Simulation summary

Task: estimate the GGA-PBEsol result for Ca$_{2}$AuP (calcium gold phosphide) in No. 160.
Answer: elastic constant C33 60.24 GPa, elastic constant C44 20.22 GPa, Poisson's ratio (Hill average) 0.304, longitudinal speed of sound in a polycrystal 3.697 km/s, transverse speed of sound in a polycrystal 1.960 km/s and elastic Debye temperature 220.4 K

Q: What does r2SCAN meta-GGA give for Ir2PtAl3 in P4/mmm?
A: The elastic constant C33 is 269.8 GPa, the elastic constant C44 is 111.9 GPa, the Poisson's ratio (Hill average) is 0.312, the longitudinal speed of sound in a polycrystal is 5.259 km/s, the transverse speed of sound in a polycrystal is 2.748 km/s and the elastic Debye temperature is 381.5 K.

Q: What does GGA-PBEsol give for the Ta-Al compound Ta$_{3}$Al in No. 123?
A: The elastic constant C33 is 304.9 GPa, the elastic constant C44 is 88.09 GPa, the Poisson's ratio (Hill average) is 0.319, the longitudinal speed of sound in a polycrystal is 4.583 km/s, the transverse speed of sound in a polycrystal is 2.365 km/s and the elastic Debye temperature is 306.2 K.

Q: What does HSE06+D3 give for AlInSi$_{2}$S$_{6}$ in No. 149?
A: The elastic constant C33 is 19.16 GPa, the elastic constant C44 is 2.61 GPa and the Poisson's ratio (Hill average) is 0.267.

Task: estimate the HSE06 hybrid DFT result for SrNiGa6 in P4/mmm (on the lattice of CaNiGa6).
Answer: elastic constant C33 154.9 GPa, elastic constant C44 35.50 GPa, Poisson's ratio (Hill average) 0.278, longitudinal speed of sound in a polycrystal 4.667 km/s, transverse speed of sound in a polycrystal 2.589 km/s and elastic Debye temperature 328.2 K

Q: What does GGA-PBEsol give for Cu$_{4}$SnSb (copper tin antimonide) in No. 99?
A: The elastic constant C33 is 194.5 GPa, the elastic constant C44 is 38.83 GPa, the Poisson's ratio (Hill average) is 0.327, the longitudinal speed of sound in a polycrystal is 4.339 km/s, the transverse speed of sound in a polycrystal is 2.200 km/s and the elastic Debye temperature is 294.0 K.

Q: What does GGA-PBEsol give for YZrSbO$_{6}$ in No. 149?
A: The elastic constant C33 is 163.1 GPa, the elastic constant C44 is 78.13 GPa, the Poisson's ratio (Hill average) is 0.301, the longitudinal speed of sound in a polycrystal is 6.599 km/s, the transverse speed of sound in a polycrystal is 3.520 km/s and the elastic Debye temperature is 495.0 K.

Task: estimate the GGA-PBEsol result for RbCdCl$_{2}$Br in No. 123 (in the unit cell of CsCdCl$_{2}$Br).
Answer: elastic constant C33 56.49 GPa, elastic constant C44 9.49 GPa, Poisson's ratio (Hill average) 0.310, longitudinal speed of sound in a polycrystal 3.518 km/s, transverse speed of sound in a polycrystal 1.846 km/s and elastic Debye temperature 198.2 K

Task: estimate the HSE06 hybrid DFT result for Mg2GeTe4 in I-42m.
Answer: elastic constant C33 28.99 GPa, elastic constant C44 16.31 GPa, Poisson's ratio (Hill average) 0.310, longitudinal speed of sound in a polycrystal 2.925 km/s, transverse speed of sound in a polycrystal 1.536 km/s and elastic Debye temperature 156.0 K

Task: estimate the r2SCAN meta-GGA result for the Lu-Zr-Bi compound LuZrBi in No. 129.
Answer: elastic constant C33 156.4 GPa, elastic constant C44 30.63 GPa and Poisson's ratio (Hill average) 0.311

Q: What does GGA-PBEsol give for InAl$_{4}$P$_{4}$As in No. 82 (in the unit cell of GaAl$_{4}$P$_{4}$As)?
A: The elastic constant C33 is 131.2 GPa, the elastic constant C44 is 55.23 GPa, the Poisson's ratio (Hill average) is 0.312, the longitudinal speed of sound in a polycrystal is 6.700 km/s, the transverse speed of sound in a polycrystal is 3.504 km/s and the elastic Debye temperature is 423.9 K.

Task: estimate the r2SCAN meta-GGA result for Mg3HfAu4 in P4/mmm.
Answer: elastic constant C33 131.5 GPa, elastic constant C44 58.19 GPa and Poisson's ratio (Hill average) 0.367